{"compound": "m-ZrO2", "system": "complex of a Si-for-Zr substitution and a Ta-for-Zr substitution, charge 0, spin 1/2, about C1 symmetry, nucleus: Zr with 7 O at 2.04 to 2.28 Å, 3.47 Å from the atom with the most spin", "method": "PBEsol on HSE06 geometries", "remark": "hardly checked against measurements for such a metal; this charge is never the stable one; the isotropic part is numerically unsure by about 3 MHz; the isotropic part lacks core polarization", "isotropic ⁹¹Zr hyperfine coupling a [MHz]": -6.77}